{"compound": "BaHfPt", "space_group": "P4/nmm", "method": "DFT (r2SCAN)", "Hf–Pt nearest-neighbor distance [Å]": 2.68, "Ba–Pt nearest-neighbor distance [Å]": 3.48}
{"compound": "LiFr3F4", "space_group": "C2/m", "method": "DFT (r2SCAN)", "Li–F nearest-neighbor distance [Å]": 1.88, "Fr–F nearest-neighbor distance [Å]": 2.96}
{"compound": "C2H7GdO8S", "space_group": "P-1", "method": "r²SCAN+rVV10", "H–O nearest-neighbor distance [Å]": 0.98, "H–C nearest-neighbor distance [Å]": 1.08, "C–O nearest-neighbor distance [Å]": 1.26, "O–S nearest-neighbor distance [Å]": 1.47, "Gd–O nearest-neighbor distance [Å]": 2.36}
{"compound": "RhFe2O", "space_group": "P3m1", "method": "DFT (r2SCAN)", "Fe–O nearest-neighbor distance [Å]": 1.86, "Fe–Rh nearest-neighbor distance [Å]": 2.59}
{"compound": "AgFeY2C", "space_group": "P4/mmm", "method": "DFT (r2SCAN)", "Fe–C nearest-neighbor distance [Å]": 1.87, "Y–C nearest-neighbor distance [Å]": 2.50, "Y–Ag nearest-neighbor distance [Å]": 3.13}
{"compound": "In2ZrF6", "space_group": "P-3m1", "method": "r²SCAN+rVV10", "Zr–F nearest-neighbor distance [Å]": 2.01, "In–F nearest-neighbor distance [Å]": 2.29}
{"compound": "Ta3Ga", "space_group": "I-4", "method": "DFT (r2SCAN)", "Ta–Ga nearest-neighbor distance [Å]": 2.63}
{"compound": "Pu3URb4Te8", "space_group": "R-3m", "method": "r²SCAN+rVV10", "Pu–Te nearest-neighbor distance [Å]": 3.16, "U–Te nearest-neighbor distance [Å]": 3.17, "Rb–Te nearest-neighbor distance [Å]": 3.63}
{"compound": "HgLa6Ge2S14", "space_group": "P3", "method": "DFT (r2SCAN)", "Ge–S nearest-neighbor distance [Å]": 2.18, "Hg–S nearest-neighbor distance [Å]": 2.69, "La–S nearest-neighbor distance [Å]": 2.90}
{"compound": "LiFeBr4", "space_group": "I-4", "method": "r²SCAN+U+rVV10", "Fe–Br nearest-neighbor distance [Å]": 2.36, "Li–Br nearest-neighbor distance [Å]": 2.52}
{"compound": "PdIr8", "space_group": "I4/mmm", "method": "DFT (r2SCAN)", "nearest-neighbour Ir–Ir distance [Å]": 2.66, "Ir–Pd nearest-neighbor distance [Å]": 2.74}
{"compound": "ScCuAl", "space_group": "Imma", "method": "DFT (r2SCAN)", "Cu–Al nearest-neighbor distance [Å]": 2.57, "Sc–Cu nearest-neighbor distance [Å]": 2.97}
{"compound": "CaSr2Te3", "space_group": "P-3m1", "method": "r²SCAN+rVV10", "Ca–Te nearest-neighbor distance [Å]": 3.21, "Sr–Te nearest-neighbor distance [Å]": 3.31}
{"compound": "Hg3PCl3", "space_group": "P-3m1", "method": "r²SCAN+rVV10", "Hg–P nearest-neighbor distance [Å]": 2.40, "Hg–Cl nearest-neighbor distance [Å]": 2.67}
{"compound": "Sn4InCa5", "space_group": "P4/mmm", "method": "DFT (r2SCAN)", "Ca–Sn nearest-neighbor distance [Å]": 3.34, "Ca–In nearest-neighbor distance [Å]": 3.40}
{"compound": "CaZn2B2O6", "space_group": "P-3", "method": "r²SCAN+rVV10", "B–O nearest-neighbor distance [Å]": 1.37, "Zn–O nearest-neighbor distance [Å]": 1.89, "Ca–O nearest-neighbor distance [Å]": 2.34}
{"compound": "AuVTi2C", "space_group": "P4/mmm", "method": "DFT (r2SCAN)", "V–C nearest-neighbor distance [Å]": 1.99, "Ti–C nearest-neighbor distance [Å]": 2.09, "Ti–Au nearest-neighbor distance [Å]": 2.89}
{"compound": "CuSe2Br6", "space_group": "P-1", "method": "r²SCAN+rVV10", "Se–Br nearest-neighbor distance [Å]": 2.33, "Cu–Br nearest-neighbor distance [Å]": 2.40}
{"compound": "Mg2TaN3", "space_group": "Cmc21", "method": "DFT (r2SCAN)", "Ta–N nearest-neighbor distance [Å]": 1.90, "Mg–N nearest-neighbor distance [Å]": 2.08}
{"compound": "CsLaHgCl6", "space_group": "P-31c", "method": "r²SCAN+rVV10", "Hg–Cl nearest-neighbor distance [Å]": 2.69, "La–Cl nearest-neighbor distance [Å]": 2.80, "Cs–Cl nearest-neighbor distance [Å]": 3.43}
{"compound": "Pt2Sr2Ba", "space_group": "P4/mbm", "method": "DFT (r2SCAN)", "nearest-neighbour Pt–Pt distance [Å]": 2.77, "Ba–Pt nearest-neighbor distance [Å]": 3.24, "Sr–Pt nearest-neighbor distance [Å]": 3.24}
{"compound": "Cu2MnAlSe4", "space_group": "I-4", "method": "DFT (r2SCAN)", "Al–Se nearest-neighbor distance [Å]": 2.40, "Cu–Se nearest-neighbor distance [Å]": 2.41, "Mn–Se nearest-neighbor distance [Å]": 2.49}
{"compound": "Ag2GdO4", "space_group": "C2/c", "method": "DFT (r2SCAN)", "Ag–O nearest-neighbor distance [Å]": 2.00, "Gd–O nearest-neighbor distance [Å]": 2.41}
{"compound": "Sc2BeCeN4", "space_group": "Cmcm", "method": "DFT (r2SCAN)", "Be–N nearest-neighbor distance [Å]": 1.68, "Sc–N nearest-neighbor distance [Å]": 2.16, "Ce–N nearest-neighbor distance [Å]": 2.42}